Calculated properties

formula  space group  case  theory  remark  result
4H-silicon carbide  P6_3mc  Pt_Si defect, 4H polytype, charge +1, spin 1/2, on the hexagonal site of Si, about Cs symmetry, nucleus: Si with 4 C at 1.87 to 1.90 Å, 3.14 Å from the atom with the most spin  DFT-HSE06  -  site spin magnetisation (Voronoi-cell integration) 0.016 electrons; spin-up minus spin-down s occupation in the atom's PAW sphere 0.002 electrons; p-orbital spin population in the atom's PAW sphere 0.003 electrons; d-projected spin magnetization within the atom's PAW sphere 0.003 electrons
hexagonal titanium  P6_3/mmc  freestanding 1.78-nm-thick (10-11)-oriented thin film, 16-atomic-layer slab, Ti-terminated on both sides with an unrelaxed first interlayer spacing of 0.37 Å  RPBE on rescaled r2SCAN geometries  functionals differ widely on its moments  largest atomic moment, m_max 0.93 μ_B; minimum atomic magnetic moment m_min (negative when opposite to the largest moment) -0.05 μ_B; sum of local magnetic moments per 16-atom cell 2.68 μ_B
the gas-phase dissociative electron attachment e⁻ + La(NEtMe)2(OH) → La(NEtMe)2 + OH⁻  -  -  B2GP-PLYP-D3(BJ)//ωB97X-D3(BJ)  not checked against measurements  thermochemical onset at 0 K 3.49 eV
sp²-bonded a-BN  -  reaction B-N + HCl → B-Cl + H-N of one molecule with one B-N bond, for one 1.46 Å B–N linkage taken as typical, its target B having 3 bonds to N and its leaving N bridging 3 B at 121° and 129° to the linkage, computed before adding the molecule  r2SCAN+rVV10  the glass is a bond-switching model  Bader charge on B at the site of attack 2.26 e; Bader charge q(N) of the leaving atom -2.27 e
α-alumina  R-3c  Mg_Al-Hf_Al associate, charge -1, spin 1/2, about C3 symmetry, nucleus: Hf with 6 O at 2.05 to 2.14 Å, part of the defect and with the most spin  PBEsol on HSE06 geometries  hardly checked against measurements for such a metal; the orbital term is left out, and may be large; the isotropic part lacks core polarization  isotropic component of the ¹⁷⁷Hf hyperfine tensor 117 MHz; ¹⁷⁷Hf dipolar HFC A_dip (A∥ = A_iso + 2A_dip) 16.2 MHz
[Pt(C2H4NO2)2] dissolved in water  -  square planar, singlet, ligand bound by 2 amine N and 2 carboxyl O; ligand, in any protonation state: glycinate  B3LYP-D4/C-PCM with no outer waters  -  Pt–O coordination distance for the bound carboxyl group 2.042 angstrom; Pt–N_amine bond distance 2.047 angstrom
zinc-blende SiGe  -  P_Si-P_Ge associate, an ordered alloy, charge +1, spin 1/2, about C3v symmetry, nucleus: Ge with 4 Si at 2.40 Å, 5.98 Å from the atom with the most spin, mean of 3 alike  DD-PBE0 on HSE06 geometries  the isotropic part lacks core polarization  isotropic component of the germanium-73 hyperfine tensor -9.07 MHz; b(⁷³Ge) (hyperfine tensor with A∥ = a + 2b) -0.51 MHz
NiSi  Pnma  randomly placed F atoms on Si sites, 12.0 per 100 lattice sites, or 24% of the Si sites  DFT-PBEsol  the lattice partly rebuilt itself on relaxing; a cell changed shape, which a film might not allow; not fully relaxed  D_calc 5.94 g/cm^3; volumetric strain with respect to the ideal crystal with an equal number of sites (error bar of at least 0.5 percentage points) -0.1 %
monolayer GaSe-type AlSe on a polar monolayer of α-In2Se3-type Ga2Se3  -  1×1 on 1×1 cells, the polar layer strained to fit, the polar layer's dipole away from GaSe-type AlSe, which lies on its sixfold side  r2SCAN+rVV10  not checked against measurements  interlayer cohesive energy 15.53 meV/Å^2; d_int (distance between the layers' facing atomic planes) 3.290 angstrom; V(top vacuum) − V(bottom vacuum) -1.211 V; electron transfer from the polar layer to GaSe-type AlSe -2.21 ×10¹² cm⁻²
SnCl2 + SiH(CH3)3 → SnHCl + SiCl(CH3)3 (gas-phase ligand exchange)  -  -  PW6B95-D3(BJ)//ωB97X-D3(BJ)  not checked against measurements  singlet TS enthalpy relative to isolated reactants (T = 298 K) 56.8 kJ mol⁻¹
bilayer of a-Al2O3 on top of a-InGaZnO4  -  Al atom (bonded to 4 O at 1.68 to 1.87 Å; 3.0 Å from the defect's centre; 1.9 Å into the amorphous Al2O3 from the interface) at an O vacancy with added S (charge +6; 0.9 Å into the amorphous InGaZnO4 from the interface) in a stack  HSE06 ΔSCF  atoms' shifts narrowly missed their lab check; one small model of the interface; includes a wider rearrangement of the stack; an unsure alignment; atoms move off their sites; the frozen core made Al's shifts 12% off in test molecules  defect-induced shift in the Al 2p binding energy of the same atom 1.38 eV
gas-phase ligand exchange between Sc(N(CH3)2)3 and SiH4 yielding Sc(N(CH3)2)2(SiH3) and HN(CH3)2  -  -  ωB97M-V//ωB97X-D3(BJ)  not checked against measurements  enthalpy of reaction at 298 K 92.7 kJ mol⁻¹; Gibbs free energy change for the reaction at 100 °C and 1 bar 76.4 kJ mol⁻¹; Gibbs free energy change for the reaction at 200 °C and 1 bar 72.0 kJ mol⁻¹; Gibbs free energy change for the reaction at 300 °C and 1 bar 67.6 kJ mol⁻¹; Gibbs free energy change for the reaction at 400 °C and 1 bar 63.2 kJ mol⁻¹
Ru(0001), with a quarter layer of O in hcp hollows (2×2)  -  O atom (bonded to C and Si) of intact adsorbed Si(nPr)(OMe)3, coverage 0.57 per nm²  r2SCAN ΔSCF on r2SCAN+rVV10 geometries  its lab check passed, but had no case like this  BE(O 1s) relative to the Fermi edge with single-line experimental calibration 532.68 eV
[MoO(C3H2O4)(H2O)3] dissolved in water  -  octahedral, singlet, ligand bound by 2 carboxyl O; ligand, in any protonation state: malonate  B3LYP-D4/C-PCM with 12 explicit outer waters  -  mean Mo–O_carboxyl distance 2.087 angstrom; average Mo–O(oxo) bond length 1.683 angstrom; ⟨r(Mo–OH2)⟩ 2.237 angstrom; H-bond count with outer waters (solute as donor) 5; no. of H-bonds accepted from outer H₂O 4
GaAlSb2  P-4m2  W on Al's site, an ordered alloy, with the pure elements as reservoirs  rev-vdW-DF2 with HSE06 band edges  not checked against measurements  midgap formation energy 4.10 eV; stable charge state q at midgap EF 0.00 e
interstitial O near the interface of orthorhombic HfO2(100) on amorphous SiO2  -  5.6 Å into the orthorhombic HfO2 from interface 2, bonded to 3 Hf + 1 O at charge 0, bonded to 3 Hf at charge -2  HISS  one site in one model; the same calculation in HSE06 missed its lab check  effective correlation energy U_eff at charge state -1 -1.26 eV
gaseous bis(cyclopentadienyl)osmium (OsCp2)  -  C atom (bonded to H, 2 C and Os; one of 10 alike), isolated molecule  all-electron r2SCAN ΔSCF on r2SCAN+rVV10 geometries  its lab check passed, but lacked some of these elements  ΔEB(C 1s) relative to C bound to 4 H in CH4(g) -0.69 eV
(0001)-oriented wurtzite Al0.67Sc0.33N between shorted (111)-oriented platinum electrodes  -  8 cation planes thick, ordered alloy with zigzag chains of the rarer cation, fcc Pt strained to fit the film, abrupt single-domain model, polarized from bottom to top, with one added H atom in the top electrode, one per 55 Å², neutral cell  r2SCAN+rVV10  not checked against measurements  added-H to nearest-Pt distance (relaxed) 1.69 angstrom
the reaction Ni(CH2CHCH2)2* + H* → Ni(CH2CHCH2)* + CH3CHCH2* on Ni-terminated δ-Ni2Si(100) (axes b < a < c) precovered with 7.6 H per nm²  -  1.05 nm² cell  r2SCAN+rVV10//rev-vdW-DF2  the same calculation in rev-vdW-DF2 missed its lab check on clean surfaces' barriers; the layer rearranges into a higher form than its reference, and a lower one may exist; it binds differently on the clean surface  ETS(covered) − ETS(clean), both relative to the gas phase 0.51 eV
[AsO(PO4)(OH)]³⁻ dissolved in water  -  trigonal pyramidal, singlet, ligand bound by 1 phosphoryl O; ligand, in any protonation state: phosphate  ωB97M-V/SMD//B3LYP-D4 with no outer waters  -  Wiberg bond order between As and the ligand's phosphoryl O 0.62; As–oxo Wiberg bond index 1.15; Wiberg bond index (WBI) between As and the hydroxo ligand 0.70
diamond cubic silicon  -  S_Si-Au_Si associate, total magnetic moment 2 μB for q = +1 and 1 μB for q = 0  DD-r2SCAN  the spin is unsure; such barriers missed their lab check, and real ones can be far lower  Marcus electron-capture barrier, q = +1 0.36 eV; Marcus activation energy for hole capture by the defect in charge state 0 0.22 eV
the reaction CH3CH(CH3)N* → CH3CH(CH2)N* + H* on Co/Si-terminated CoSi2(110)  -  -  optB88-vdW//rev-vdW-DF2  not checked against measurements  reaction energy at infinite separation of the adsorbed species 0.52 eV
gaseous ReO3F  -  name: fluorotrioxorhenium  G0W0@ωB97X-D3(BJ)//ωB97X-D3(BJ)  not checked against measurements  binding energy of occupied level 1, counted from the highest, with levels of like energy grouped 12.6 eV; binding energy of occupied level 2, counted from the highest, with levels of like energy grouped 13.0 eV; binding energy of occupied level 3, counted from the highest, with levels of like energy grouped 13.6 eV; binding energy of occupied level 4, counted from the highest, with levels of like energy grouped 15.0 eV; binding energy of occupied level 5, counted from the highest, with levels of like energy grouped 15.4 eV; binding energy of occupied level 6, counted from the highest, with levels of like energy grouped 16.6 eV
C substituting for Si at the coincidence interface of tetragonal MoSi2(110) with N-terminated WC-type TaN(0001)  -  1 solute per 0.71 nm², 4:9 surface unit cell match, twist angle 0.1°, TaN strain 2.8% and 2.5%  DFT-r2SCAN  not checked against measurements; an idealized interface, with no sites tried inside the TaN; the fracture surfaces are metastable; the host has moments that may be an artifact  substitutional-solute segregation energy to the MoSi2 fracture surface from bulk MoSi2 (negative for favorable segregation) -3.72 eV
cubic trimolybdenum silicide  Pm-3n  interstitial S diffusion, highest saddle point along the three-dimensional migration path, S adjacent to 3 Mo and 2 Si  DFT-r2SCAN  -  Bader charge on S -1.24 e; V_Bader(S) 14.1 Å^3
GaAl7N8  Cm  Au on Ga's site, an ordered alloy  DD-RSH-CAM  -  E_ZPL (hole capture, initial charge -2) 3.13 eV; Franck-Condon shift dFC for capture of a hole by a center of charge -2 0.55 eV; mean phonon energy Eph for capture of a hole by the -2 charge state 78 meV; lower limit of the Huang-Rhys parameter for hole capture at q = -2 7.0; classical barrier for nonradiative hole capture in charge state -2 3.03 eV; photoluminescence peak energy for radiative recombination of a valence-band hole with the defect in charge state -2 2.58 eV
intact Si-O bond near the interface of amorphous SiO2 on (-201) β-Ga2O3  -  1.7 Å into the amorphous SiO2 from interface 1, total charge 0, reaction: Si-O + H2 → Si-H + H-O  DFT-r2SCAN  one path at one site in one model; the bonds that change differ from those named; an end point may not be fully relaxed; not checked against measurements  formation energy of the final state from the neutral site and gas-phase H2 0.25 eV
an SnS-type monolayer of SnSe  -  at -1% biaxial strain, in a form that is relaxed from a start with the two planes slid opposite ways, and the metals close together between the chalcogens, on the polar form's lattice  r2SCAN+rVV10  not checked against measurements  energy referenced to the polar state 229.37 meV per 4-atom cell
hydroxylated m-ZrO2(001) at a bridging OH coverage of 7.5 nm⁻²  -  Al atom (in CH3AlCl; bonded to C and Cl, and to 3 O of the surface) of the adsorbed product of the step O-H* + AlMe2Cl → O-AlMeCl* + CH4, coverage = 0.93/nm2  r2SCAN ΔSCF on r2SCAN+rVV10 geometries  not checked against measurements; the product may have lower forms  Al 2p3/2 core-level shift (CLS) referenced to Al coordinated by 2 C and Cl in the free AlMe2Cl molecule -2.00 eV; ΔEi of the Al 2p3/2 level w.r.t. Al bonded to 2 C and Cl in gaseous AlMe2Cl -0.61 eV; final-state (screening) contribution to the Al 2p3/2 core-level shift relative to Al bonded to 2 C and Cl in gaseous AlMe2Cl -1.39 eV
the gas-phase ligand exchange RuH(O)F3 + BH3 → RuH2(O)F2 + BH2F  -  -  ωB97X-D3(BJ)  a species has a lower, rearranged form  entropy of the singlet transition state relative to the separated reactants at 298 K and 1 bar -130.0 J/(mol K); zero-point energy of the singlet transition state relative to the separated reactants 7.5 kJ mol⁻¹
Mn-substituted InGaZnO4 (R3m, 11.1% of the Ga sublattice, 1.4×10²¹ cm⁻³)  -  crystalline, Ga and Zn in distinct layers, ordered neutral dopants, lattice constants fixed at pristine r2SCAN values, SOC neglected  HSE06 on r2SCAN geometries  not checked against measurements  shift due to doping of the lowest-energy majority-spin level arising from the splitting of the valence band maximum (VBM) -0.167 eV; spectral weight (SW) of the lowest-energy majority-spin level arising from VBM splitting 7 %; shift due to doping of the second-lowest majority-spin level arising from the splitting of the valence band maximum (VBM) 0.063 eV; spectral weight of the second-lowest-energy component of the split valence band maximum in the majority-spin channel 83 %
the reaction WOF4(g) + SiH(CH3)3(g) → W(s) + SiF4(g) + CO(g) + H2(g) + 2 CH4(g)  -  -  ωB97M-V with measured sublimation enthalpies  this method missed its lab check  change in enthalpy on reaction, ΔH, at 298 K -2.40 eV